Simulation summary

At the r2SCAN on r2SCAN+rVV10 geometries level, an unsupported 6-cation-layer ZrO₂ (100) slab cleaved from the antipolar Pbca phase (Miller indices referred to a 10.1 × 5.3 × 5.1 Å cell, under -1.5% biaxial strain, clean surfaces) (remark: not checked against measurements) shows a surface energy per unit area (mean of both faces, relative to the equally strained crystal) of 1.95 J/m^2, an energy above the unstrained bulk P21/c phase of 592.9 meV per cation, an excess energy of the equally strained parent bulk over the zero-strain bulk monoclinic polymorph (P21/c) of 65.5 meV per cation and a magnitude of the vacuum-level step across the film of 0.00 eV.

According to r2SCAN on r2SCAN+rVV10 geometries, an unsupported 6-cation-layer HfO₂ (001) slab cleaved from the monoclinic P21/c phase (HF uptake: 2 per 26 Å² per face) (remark: not checked against measurements) has a surface energy per unit area (mean of both faces, relative to the crystal and free HF at 0 K) of -0.79 J/m^2, an E_rel w.r.t. monoclinic P21/c bulk and HF(g) at 0 K of -216.9 meV per cation and an average adsorption energy E_ads per HF molecule, referenced to the clean slab (negative if favourable) of -2.105 eV.

According to HSE06 on r2SCAN+rVV10 geometries, a free-standing (001) film of 6 cation layers cut from monoclinic (P21/c) Hf0.5Zr0.5O2 (Hf and Zr in alternate planes, with 1 HCl taken up on each face per 27 Å² cell) (remark: not checked against measurements) has a surface energy per unit area (mean of both faces, relative to the crystal and free HCl at 0 K) of 0.42 J/m^2, an E_rel w.r.t. monoclinic P21/c bulk and HCl(g) at 0 K of 117.5 meV per cation, an E_rel of the parent crystal (reference: bulk monoclinic P21/c) of 0.1 meV per cation and an average adsorption energy E_ads per HCl molecule, referenced to the clean slab (negative if favourable) of -1.854 eV.